First-principles data

crystal & symmetry & theory & result \\
\hline
As2 Mg1 O6 & No. 162 & DFT (r2SCAN) & electronic dielectric constant 3.45; lowest zone-center optical phonon frequency 196 cm-1; max. Gamma-point phonon frequency (incl. LO/TO splitting) 793 cm-1 \\
ordered LiI0.4Br0.6 & No. 139 & DFT (r2SCAN) & electronic dielectric constant 3.46 \\
Ag3 C6 Ir1 N6 & No. 162 & DFT (r2SCAN) & electronic dielectric constant 3.23; lowest zone-center optical phonon frequency 36 cm-1; max. Gamma-point phonon frequency (incl. LO/TO splitting) 2281 cm-1 \\
cubic CsPbCl3 & - & DFT (r2SCAN) & electronic dielectric constant 3.62 \\
F2 O6 W1 Zr2 & No. 35 & DFT (r2SCAN) & electronic dielectric constant 4.24 \\
Ge1 O4 Sr2 & No. 33 & DFT (r2SCAN) & electronic dielectric constant 3.21; lowest zone-center optical phonon frequency 55 cm-1; max. Gamma-point phonon frequency (incl. LO/TO splitting) 825 cm-1; mean wavenumber of the polar vibrational modes 144 cm-1 \\
beta-Na2ThF6 & - & DFT (r2SCAN) & electronic dielectric constant 2.29; frequency of the lowest-lying optical mode 52 cm-1; max. Gamma-point phonon frequency (incl. LO/TO splitting) 475 cm-1; Na vibrational wavenumber (in phase with its own images) 189 cm-1 \\
K2 Mo1 O2 S2 & No. 15 & DFT (r2SCAN) & electronic dielectric constant 3.50 \\
Co3 O6 Sc1 & No. 12 & DFT (r2SCAN) & electronic dielectric constant 6.56; frequency of the lowest-lying optical mode 201 cm-1; max. Gamma-point phonon frequency (incl. LO/TO splitting) 699 cm-1; maximum refractive index n over all polarization directions 2.71; largest principal component of the Born dynamical charge on scandium 6.87 e \\
Ba1 Ca2 F6 & No. 71 & hybrid DFT (HSE06) & electronic dielectric constant 2.16; frequency of the lowest-lying optical mode 110 cm-1; highest vibrational frequency 424 cm-1 \\
monoclinic NaSbS2 & - & DFT (r2SCAN) & electronic dielectric constant 7.35 \\
SrZnF4 & I41/a & hybrid DFT (HSE06) & electronic dielectric constant 2.12; frequency of the lowest-lying optical mode 74 cm-1; highest vibrational frequency 498 cm-1 \\
BeGa2Te4 & I-4 & DFT (r2SCAN) & electronic dielectric constant 8.97 \\
KI2O5F & Pc & DFT (r2SCAN) & electronic dielectric constant 3.17 \\
TaO2(OCN) & Pc & DFT (r2SCAN) & electronic dielectric constant 3.83; frequency of the lowest-lying optical mode 35 cm-1; max. Gamma-point phonon frequency (incl. LO/TO splitting) 2400 cm-1; combined spectral width of the hyperbolic regions 701 cm-1 \\
Cs1 F3 O2 W1 & No. 46 & DFT (r2SCAN) & electronic dielectric constant 2.46; lowest zone-center optical phonon frequency 36 cm-1; max. Gamma-point phonon frequency (incl. LO/TO splitting) 1016 cm-1 \\
Cl2 In1 Tl1 & No. 225 & DFT (r2SCAN) & electronic dielectric constant 5.82 \\
K2 Pt1 Se2 & No. 71 & DFT (r2SCAN) & electronic dielectric constant 5.56 \\
Cs1 Cu1 Mg2 Te3 & No. 40 & DFT (r2SCAN) & electronic dielectric constant 5.81 \\
Br3 Li1 Sn1 & No. 161 & DFT (r2SCAN) & electronic dielectric constant 4.36 \\
La1 O2 Rb1 & No. 166 & DFT (r2SCAN) & electronic dielectric constant 3.53; frequency of the lowest-lying optical mode 63 cm-1; highest vibrational frequency 474 cm-1 \\
F8 I1 Sc3 & No. 38 & DFT (r2SCAN) & electronic dielectric constant 2.45; frequency of the lowest-lying optical mode 36 cm-1; max. Gamma-point phonon frequency (incl. LO/TO splitting) 619 cm-1; maximum refractive index n over all polarization directions 1.64; largest principal component of the Born dynamical charge on scandium 4.55 e \\
Sr2(CN2)F2 & P-3m1 & DFT (r2SCAN) & electronic dielectric constant 2.56 \\
Ag1 C1 N1 & No. 160 & DFT (r2SCAN) & electronic dielectric constant 3.35; lowest zone-center optical phonon frequency 132 cm-1; max. Gamma-point phonon frequency (incl. LO/TO splitting) 2228 cm-1 \\